First-principles data

KReP2 (space group P63/mmc) was studied in r2SCAN+rVV10, where its net magnetic moment μ equals 0.00 μB/atom.
Within r²SCAN, Mo2B (space group I4/m) is found to have a net magnetic moment μ of 0.00 μB/atom.
HgInGa3 (space group I4mm) was studied in r²SCAN, where its net magnetic moment μ equals 0.00 μB/atom.
Within r²SCAN, D022 TaPt3 (space group I4/mmm) is found to have a net magnetic moment μ of 0.00 μB/atom.